Q: What does r2SCAN meta-GGA give for the MgSc2Zn (110) surface [P4mm, No. 99] (6.6 Å thick film)?
A: The work function is 3.24 eV.

Task: estimate the HSE06 hybrid DFT result for the (100) surface of SrPd2InSi [P4/nmm] (8.7 Å film).
Answer: work function 3.55 eV

Task: estimate the DFT (PBEsol) result for the In5Sn (10-10) surface [R32, No. 155] (8.2 Å thick film).
Answer: work function 3.95 eV

Q: What does DFT (PBEsol) give for a (101)-cut slab of Th2Ge (thickness t ≈ 12 Å)?
A: The work function is 3.09 eV.